First-principles data

1. methylated a-SiO$_2$ representing SiOCH, with surface densities of 2.8 nm⁻² for Si-CH$_3$ and 1.4 nm⁻² for OH, reaction O-[C3H9Si]* + NiCp2 → O-Ni(C5H5)* + [C3H9Si]C5H5 (NiCp2 = bis(cyclopentadienyl)nickel) at a full inhibitor layer of (dimethylamino)trimethylsilane (bound by SiMe3(NMe2) + H* → SiC3H9* + C2H7N; 0.7 per nm²), slab cell with a surface area of 1.45 nm²: r2SCAN+rVV10 (remark: an unconfirmed saddle; its electronic state is in doubt; one patch of a glass that a learned potential made; the slab may have a lower form) Bader charge of the reacting O atom at the transition state -1.59 e, Bader charge of the reacting Si atom at the transition state 2.87 e, Bader charge of the reacting Ni atom at the transition state 0.91 e, Bader charge of the reacting C atom at the transition state -0.46 e